First-principles data

We ran revTPSS on TaNbVN3 (space group P3m1) and found that its reflectivity at 589 nm is 47.48 %, its real refractive index (589 nm) is 4.519, its k (589 nm) is 1.990, its real refractive index (193 nm) is 2.479 and its k (193 nm) is 2.422.
When tetragonal Mg₃Y₂ (space group P4/mmm, No. 123) is calculated with PET-MAD-S 1.6 (machine-learned potential), the compression modulus is 40 GPa.